DFT results

Mg$_2$Hf$_2$Zr (I4/mmm), point defect V$_{\mathrm{Zr}}$ (q = 0), 25-atom cell, μ$_i$ = μ$_i$(pure element) by DFT-HSE06 (remark: doubtful: it includes the strain energy of another functional's geometry) -> defect formation enthalpy ΔH$_f$ 3.3 eV
Au$_5$Cu (P-62m), point defect O$_{\mathrm{i}}$ (q = 0), 36-atom supercell, Cu-rich conditions by DFT-PBEsol -> defect formation enthalpy ΔH$_f$ 0.9 eV
Sr$_4$Zn$_2$AlSi$_5$ (P-6m2), point defect Sr$_{\mathrm{i}}$ (q = 0), 36-atom cell, μ$_i$ = μ$_i$(pure element) by DFT-PBEsol -> defect formation enthalpy ΔH$_f$ 2.1 eV
Ti$_2$TaSi$_6$ (C222), point defect V$_{\mathrm{Si}}$ (q = 0) (10-fold site), 36-atom cell, μ$_i$ = μ$_i$(pure element) by DFT-PBEsol -> defect formation enthalpy ΔH$_f$ 3.2 eV
Zr$_4$AlGe$_7$ (C2), point defect V$_{\mathrm{Ge}}$ (q = 0) (site 3 of 5), 48-atom cell, μ$_i$ = μ$_i$(pure element) by SevenNet-0 (machine-learned potential) -> defect formation enthalpy ΔH$_f$ 0.9 eV
PdNi3Se6 (R3), neutral Ni vacancy (site 3 of 3), 30-atom cell, from the pure elements by DFT-PBEsol -> defect formation enthalpy ΔH$_f$ 1.1 eV
MgZr2Al (P4/mmm), neutral Ar interstitial, 36-atom cell, from the pure elements by DFT-PBEsol -> defect formation enthalpy ΔH$_f$ 5.4 eV
KFeSSe (P2), point defect V$_{\mathrm{Fe}}$ (q = 0) (site 2 of 2), 48-atom cell, μ$_i$ = μ$_i$(pure element) by r2SCAN+rVV10 (remark: doubtful: it includes the strain energy of another functional's geometry) -> defect formation enthalpy ΔH$_f$ 3.1 eV
Si7C3 (I-4m2), neutral C vacancy (site 2 of 2), 50-atom cell, C-rich by DFT (LDA) (remark: doubtful: it includes the strain energy of another functional's geometry) -> defect formation enthalpy ΔH$_f$ 3.5 eV
BaCuSn (P6$_3$/mmc), point defect V$_{\mathrm{Sn}}$ (q = 0), 24-atom cell, μ$_i$ = μ$_i$(pure element) by DFT-r2SCAN -> defect formation enthalpy ΔH$_f$ 1.9 eV
In$_3$Ga$_5$P$_8$ (Amm2), point defect V$_{\mathrm{P}}$ (q = 0) (site 2 of 5), 32-atom cell, μ$_i$ = μ$_i$(pure element) by MACE-MPA-0 (machine-learned potential) -> defect formation enthalpy ΔH$_f$ 2.0 eV
Ta$_5$RhPt$_4$ (P4/mmm), point defect Pt$_{\mathrm{Rh}}$ (q = 0), 40-atom cell, μ$_i$ = μ$_i$(pure element) by r2SCAN+D3(BJ)-ATM -> defect formation enthalpy ΔH$_f$ -0.5 eV